{"compound": "SiF4 on the fully Si–H terminated Si(111) surface", "system": "coverage 0.87 × 10¹⁴ cm⁻², molecular state", "method": "r2SCAN+rVV10", "remark": "not checked against measurements", "electronic adsorption energy ΔE_ads, exothermic negative [eV]": -0.17}
{"compound": "atomic N on single-layer graphene (isolated adatom)", "method": "PBEsol", "remark": "the same calculation in r2SCAN+rVV10 missed its lab check on barriers", "lowest hopping diffusion barrier [eV]": 1.050}